Simulation summary

compound & space group & case & functional & result & measured \\
\hline
NbPd7 & Fm-3m & at 3 GPa & SevenNet-l3i5 (machine-learned potential) & Voigt–Reuss–Hill shear modulus 59.32 GPa; Young's modulus E in the Hill approximation 163.2 GPa; c$_{11}$ 262.8 GPa; c$_{12}$ 195.8 GPa; c$_{44}$ 86.93 GPa; polycrystalline Poisson's ratio ν (Hill average) 0.375 & - \\
Ba-Mg-Cd-Al compound Ba$_2$MgCd$_4$Al$_3$ & #115 & - & MACE-MPA-0 (machine-learned potential) & Voigt–Reuss–Hill shear modulus 19.21 GPa; Young's modulus E in the Hill approximation 48.33 GPa; c$_{11}$ 58.15 GPa; c$_{12}$ 13.44 GPa; c$_{13}$ 27.23 GPa; c$_{33}$ 47.14 GPa & - \\
Zr-Ta-In compound Zr$_3$Ta$_3$In$_2$ & #107 & - & MACE-MPA-0 (machine-learned potential) & Voigt–Reuss–Hill shear modulus 42.11 GPa; Young's modulus E in the Hill approximation 111.9 GPa; c$_{11}$ 182.6 GPa; c$_{12}$ 66.77 GPa; c$_{13}$ 87.05 GPa; c$_{33}$ 135.0 GPa & - \\
Mn2Rh3Ge & P-3m1 & at 6 GPa & MACE-MPA-0 (machine-learned potential) & Voigt–Reuss–Hill shear modulus 72.20 GPa; Young's modulus E in the Hill approximation 196.7 GPa; c$_{11}$ 361.7 GPa; c$_{12}$ 193.9 GPa; c$_{13}$ 161.1 GPa; c$_{33}$ 383.5 GPa & - \\
EuCoRh4P2 & Immm & - & PET-OMat-S (machine-learned potential) & Voigt–Reuss–Hill shear modulus 72.28 GPa; Young's modulus E in the Hill approximation 189.0 GPa; polycrystalline Poisson's ratio ν (Hill average) 0.308; polycrystalline P-wave velocity 5.267 km/s; aggregate shear-wave velocity V$_S$ 2.776 km/s; Debye temperature from elastic constants 373.5 K & - \\
Cu$_2$InGaSe$_4$ (copper indium gallium selenide) & #82 & - & r²SCAN & Voigt–Reuss–Hill shear modulus 10.94 GPa; Young's modulus E in the Hill approximation 28.91 GPa; c$_{11}$ 47.55 GPa; c$_{12}$ 36.12 GPa; c$_{13}$ 13.29 GPa & - \\
Mg2ZrSnO6 & R3 & - & r²SCAN & Voigt–Reuss–Hill shear modulus 95.59 GPa; Young's modulus E in the Hill approximation 241.9 GPa; c$_{11}$ 310.5 GPa; c$_{12}$ 125.8 GPa; c$_{13}$ 102.9 GPa & - \\
CaBiPO$_6$ & #149 & - & GGA-PBEsol & Voigt–Reuss–Hill shear modulus 53.41 GPa; Young's modulus E in the Hill approximation 138.1 GPa; c$_{11}$ 256.9 GPa; c$_{12}$ 131.6 GPa; c$_{13}$ 51.22 GPa & - \\
InAl5NAs5 & Pmm2 & - & SevenNet-l3i5+D3(BJ) (machine-learned potential) & Voigt–Reuss–Hill shear modulus 28.63 GPa; Young's modulus E in the Hill approximation 76.59 GPa; polycrystalline Poisson's ratio ν (Hill average) 0.337; calculated Vickers hardness (empirical relation) 4.324 GPa; polycrystalline P-wave velocity 5.283 km/s; aggregate shear-wave velocity V$_S$ 2.617 km/s & - \\
Cd2SeTe & P3m1 & - & GGA-PBEsol & Voigt–Reuss–Hill shear modulus 14.07 GPa; Young's modulus E in the Hill approximation 38.30 GPa; energy per atom referenced to the Pmn21 structure 9.55 meV/atom; polycrystalline Poisson's ratio ν (Hill average) 0.361; polycrystalline P-wave velocity 3.356 km/s & - \\
Pd12In2AlGa & I4/mmm & - & SevenNet-l3i5 (machine-learned potential) & Voigt–Reuss–Hill shear modulus 46.41 GPa; Young's modulus E in the Hill approximation 126.6 GPa; c$_{11}$ 231.5 GPa; c$_{12}$ 99.47 GPa; c$_{13}$ 136.3 GPa; c$_{33}$ 189.1 GPa & - \\
InGa$_6$N$_4$As$_3$ & #160 & - & PET-OMat-S (machine-learned potential) & Voigt–Reuss–Hill shear modulus 41.44 GPa; Young's modulus E in the Hill approximation 107.4 GPa; c$_{11}$ 137.3 GPa; c$_{12}$ 58.72 GPa; c$_{13}$ 52.42 GPa; c$_{33}$ 195.3 GPa & - \\
In$_3$PAsSb & #156 & - & GGA-PBEsol & Voigt–Reuss–Hill shear modulus 23.93 GPa; Young's modulus E in the Hill approximation 62.34 GPa; c$_{11}$ 87.79 GPa; c$_{12}$ 37.49 GPa; c$_{13}$ 30.78 GPa; c$_{33}$ 99.78 GPa & - \\
In$_4$B$_3$P$_6$Sb & #160 & - & PET-OMat-S (machine-learned potential) & Voigt–Reuss–Hill shear modulus 34.07 GPa; Young's modulus E in the Hill approximation 88.43 GPa; c$_{11}$ 106.2 GPa; c$_{12}$ 49.79 GPa; c$_{13}$ 44.83 GPa; c$_{33}$ 177.3 GPa & - \\
strontium trisulfide & #113 & - & vdW-DF3-opt2 & Voigt–Reuss–Hill shear modulus 29.47 GPa; Young's modulus E in the Hill approximation 72.80 GPa; c$_{11}$ 79.44 GPa; c$_{12}$ 44.62 GPa; c$_{13}$ 21.22 GPa & - \\
Au2CuP & P4/mmm & - & PET-MAD-S 1.6 (machine-learned potential) & Voigt–Reuss–Hill shear modulus 24.22 GPa; Young's modulus E in the Hill approximation 68.65 GPa; c$_{11}$ 145.2 GPa; c$_{12}$ 127.2 GPa; c$_{13}$ 121.0 GPa; c$_{33}$ 242.9 GPa & - \\
Pd3Ni3Ag2AuSn6 & R3 & - & PET-OMat-S (machine-learned potential) & Voigt–Reuss–Hill shear modulus 34.79 GPa; Young's modulus E in the Hill approximation 93.99 GPa; c$_{11}$ 154.9 GPa; c$_{12}$ 91.43 GPa; c$_{13}$ 71.77 GPa; c$_{33}$ 165.5 GPa & - \\
Ta$_2$TiWN$_2$ (tantalum titanium tungsten nitride) & #11 & - & SevenNet-0 (machine-learned potential) & Voigt–Reuss–Hill shear modulus 78.20 GPa; Young's modulus E in the Hill approximation 212.8 GPa; polycrystalline Poisson's ratio ν (Hill average) 0.360; polycrystalline P-wave velocity 5.139 km/s; aggregate shear-wave velocity V$_S$ 2.401 km/s; Debye temperature from elastic constants 345.1 K & - \\
MgLu$_2$SiO$_6$ & #148 & - & r²SCAN & Voigt–Reuss–Hill shear modulus 76.65 GPa; Young's modulus E in the Hill approximation 199.5 GPa; c$_{11}$ 333.7 GPa; c$_{12}$ 136.3 GPa; c$_{13}$ 62.43 GPa & - \\
BaCa3Mg4Bi4H4 & I4mm & - & PET-OMAD-S (machine-learned potential) & Voigt–Reuss–Hill shear modulus 21.51 GPa; Young's modulus E in the Hill approximation 53.89 GPa; c$_{11}$ 67.33 GPa; c$_{12}$ 24.96 GPa; c$_{13}$ 24.31 GPa; c$_{33}$ 48.95 GPa & - \\
Ge$_7$Si$_5$ & #6 & - & PET-MAD-S 1.6 (machine-learned potential) & Voigt–Reuss–Hill shear modulus 45.83 GPa; Young's modulus E in the Hill approximation 114.1 GPa; polycrystalline Poisson's ratio ν (Hill average) 0.244; calculated Vickers hardness (empirical relation) 6.920 GPa; polycrystalline P-wave velocity 5.715 km/s; aggregate shear-wave velocity V$_S$ 3.324 km/s & - \\
Y4GeSe3 & P2/c & - & SevenNet-0 (machine-learned potential) & Voigt–Reuss–Hill shear modulus 23.05 GPa; Young's modulus E in the Hill approximation 62.66 GPa; polycrystalline Poisson's ratio ν (Hill average) 0.359; polycrystalline P-wave velocity 4.325 km/s; aggregate shear-wave velocity V$_S$ 2.027 km/s; Debye temperature from elastic constants 233.5 K & - \\
In$_4$SnSb$_2$Se & #40 & - & PET-OMAD-S (machine-learned potential) & Voigt–Reuss–Hill shear modulus 15.45 GPa; Young's modulus E in the Hill approximation 41.11 GPa; highest Γ-point phonon frequency of the simulation cell 197.0 cm^-1; configurational energy (I$\bar{4}$2m ordering taken as zero) 9.399 meV/atom; polycrystalline Poisson's ratio ν (Hill average) 0.330; polycrystalline P-wave velocity 3.308 km/s & - \\
In$_4$GeSb$_2$Te & #121 & - & SG4 & Voigt–Reuss–Hill shear modulus 19.09 GPa; Young's modulus E in the Hill approximation 49.83 GPa; c$_{11}$ 58.92 GPa; c$_{12}$ 34.55 GPa; c$_{13}$ 33.90 GPa; c$_{33}$ 60.22 GPa & - \\
hafnium diselenide & #166 & - & r2SCAN+D3(BJ) & Voigt–Reuss–Hill shear modulus 18.50 GPa; Young's modulus E in the Hill approximation 47.01 GPa; c$_{11}$ 124.6 GPa; c$_{12}$ 25.09 GPa; c$_{13}$ 8.66 GPa & - \\
NaAlSiO$_4$ & #5 & - & SevenNet-l3i5 (machine-learned potential) & Voigt–Reuss–Hill shear modulus 33.93 GPa; Young's modulus E in the Hill approximation 83.97 GPa; highest Γ-point phonon frequency of the simulation cell 1029 cm^-1; energy relative to the I$\bar{4}$ ordering with 100% unlike pairs 39.33 meV/atom; polycrystalline Poisson's ratio ν (Hill average) 0.237; polycrystalline P-wave velocity 6.357 km/s & NaAlSiO4 (nepheline, P63): shear modulus = 28.2 GPa (natural mineral, Southeast Tuva), Young's modulus = 70.1 GPa (natural mineral, Southeast Tuva), Poisson's ratio = 0.24 (natural mineral, Vishnevya Mts) \\
Mn-Rh-Pt-Ni compound MnRhPtNi & #47 & - & SevenNet-0 (machine-learned potential) & Voigt–Reuss–Hill shear modulus 67.12 GPa; Young's modulus E in the Hill approximation 174.9 GPa; polycrystalline Poisson's ratio ν (Hill average) 0.303; polycrystalline P-wave velocity 4.304 km/s; aggregate shear-wave velocity V$_S$ 2.289 km/s; Debye temperature from elastic constants 321.1 K & - \\
NaAlSiSe$_4$ & #82 & - & SevenNet-l3i5 (machine-learned potential) & Voigt–Reuss–Hill shear modulus 9.07 GPa; Young's modulus E in the Hill approximation 24.03 GPa; c$_{11}$ 38.62 GPa; c$_{12}$ 12.20 GPa; c$_{13}$ 18.55 GPa; c$_{33}$ 29.73 GPa & - \\
Mn-Fe-Ga-Sn compound Mn$_4$Fe$_2$GaSn & #47 & - & PET-OMat-S (machine-learned potential) & Voigt–Reuss–Hill shear modulus 50.34 GPa; Young's modulus E in the Hill approximation 125.2 GPa; polycrystalline Poisson's ratio ν (Hill average) 0.243; polycrystalline P-wave velocity 4.228 km/s; aggregate shear-wave velocity V$_S$ 2.463 km/s; Debye temperature from elastic constants 345.9 K & - \\
ordered Sc$_{0.25}$In$_{0.75}$N & #215 & - & DFT-LDA & Voigt–Reuss–Hill shear modulus 48.99 GPa; Young's modulus E in the Hill approximation 132.5 GPa; c$_{11}$ 184.8 GPa; c$_{12}$ 131.8 GPa; c$_{44}$ 73.87 GPa & - \\
Fe$_4$Al$_3$Ge (iron aluminum germanide) & #123 & - & PET-OMat-S (machine-learned potential) & Voigt–Reuss–Hill shear modulus 86.24 GPa; Young's modulus E in the Hill approximation 220.6 GPa; c$_{11}$ 240.8 GPa; c$_{12}$ 128.9 GPa; c$_{13}$ 128.4 GPa; c$_{33}$ 244.1 GPa & - \\
CuZr$_2$Sb$_3$ (copper zirconium antimonide) & #115 & - & PET-OMAD-S (machine-learned potential) & Voigt–Reuss–Hill shear modulus 42.40 GPa; Young's modulus E in the Hill approximation 110.5 GPa; c$_{11}$ 133.5 GPa; c$_{12}$ 70.32 GPa; c$_{13}$ 70.13 GPa; c$_{33}$ 158.4 GPa & - \\